Calculated properties

crystal, space group, system, functional, result
ordered In₀.₅Ga₀.₅S, -, atomically thin sheet, PBEsol, mean in-plane Young's modulus of the sheet 67.16 N/m
TaNbCN, P3m1, on the lattice of TaMoCN, WC, computed band gap 0.00 eV
Tl₂CoSr₂O₆, Cmce, -, PBE+U, lattice constant a 5.391 Å; lattice constant b 22.49 Å; lattice constant c 5.478 Å
MgCo2O4, Pmmn, -3.6% biaxial strain in the (100) plane, r2SCAN, "energy relative to the unstrained cell 31.37 meV/atom; mean in-plane stress, positive in tension -15.44 GPa"